Simulation summary

[r2SCAN+rVV10] initially bare amorphous InGaZnO4 surface at hydrogen coverage of 15.5 atoms nm⁻², 1.16 nm² surface cell (remark: a rebuilt layer, which a real surface needn't reach; electrons probably enter the slab's conduction band, so it's sensitive to the cell and method; from a provisional projection; one patch of a glass that a learned potential made): ICOHP before modification, averaged over the intact back bonds between O and lifted surface Ga bound to 1 added H = -6.49 eV, post-modification average ICOHP of the intact back-bonds to O from a raised surface Ga coordinated to 1 added H = -6.18 eV
[r2SCAN+rVV10] HCl/a-HfO2 at 1.7 HCl adsorbed per nm², with 6.7 OH per nm² before adsorption, 1.20 nm² surface cell (remark: from a provisional projection; one patch of a glass that a learned potential made): initial-state average ICOHP of the back bonds to O left unbroken, for surface Hf that gains 1 added Cl neighbors = -4.46 eV, mean ICOHP of the intact Hf–O back bonds after modification, for surface Hf bonded to 1 added Cl = -4.30 eV